First-principles data

Formula  Space group  Case  Functional  Remark  Result
monoclinic Al₂In₂S₃Se  Cm  -  LDA  -  density of states within about 0.4 eV of the Fermi level 0.086 states/eV per atom
tetragonal AsPSc₂  P4/mmm  point defect Sb_As, 1 in 8  r²SCAN-L  -  density of states within about 0.4 eV of the Fermi level 0.121 states/eV per atom
Sr2CoOsO6  I4/m  (100) surface, 11.0 Å film  r²SCAN+rVV10  doubtful: the run may have ended in a false, metastable or unconverged electronic or spin state  net moment 0.6 μB/atom
hexagonal In₃PdPt₂U₃  P-6  -  MACE-MPA-0 (machine-learned potential)  -  volume 22 Å³/atom
monoclinic Au₈BaCu₄  C2/m  neutral point defect V_Au (14-fold site), 26-atom cell, from the pure elements  HSE06  doubtful: it includes the strain energy of another functional's geometry  defect formation energy 0.5 eV
Sr6RhSb2  P-62m  -  GGA-PBEsol  -  volume 34 Å³/atom
rhombohedral HfMgSn₂  R-3m  -  GGA-PBEsol  -  density of states within about 0.2 eV of the Fermi level 0.392 states/eV per atom; mean Fermi velocity 7.713 10⁵ m/s; shear modulus (Hill average) 38.12 GPa; Young's modulus (Hill average) 98.05 GPa; elastic constant C11 120.5 GPa; elastic constant C12 62.77 GPa
fergusonite YNbO4  C2/c  Cd substituting for Nb, 1 in 4  PBEsol+SOC  -  net spin moment of the cell 2.998 μB; largest spin moment on one atom 0.407 μB; largest orbital moment on one atom, in size 0.007 μB
orthorhombic MoNbW₂ (010)  Immm  9.0 Å film  GGA-PBEsol  -  surface energy 3.2 J/m2
hexagonal InN₂SbTi₄ (11-20)  P-6m2  7.9 Å film  r²SCAN  -  mean distance to the nearest neighbour 2.235 Å; distance between the film's outermost nuclei 7.495 Å; shortest distance between two atoms 1.972 Å
Ta5B2Si  Fmmm  -  HSE06  -  density of states within about 0.4 eV of the Fermi level 0.248 states/eV per atom
tetragonal LaNiPdSb₂ (100)  P4/nmm  4.6 Å film  r²SCAN  -  computed band gap 0.0 eV
rhombohedral C₄Hf₂TiW (11-20)  R3m  4.7 Å film  LDA  -  computed band gap 0.0 eV
tetragonal Cd₅SSe₄ (100)  I-4  19.1 Å film  HSE06  -  computed band gap 1.3 eV
HfSnPtSe6  R3  sheet, 1 layer  HISS  -  computed smallest direct gap 2.354 eV; hole mass (harmonic mean over directions) 0.301 m_e
trigonal MoSeTe₇W₃  P3m1  neutral point defect Se_W (site 1 of 3), 36-atom cell  r²SCAN+rVV10  -  mean outward shift of the defect site's first shell of neighbours 0.152 Å; largest shift of a host atom 0.312 Å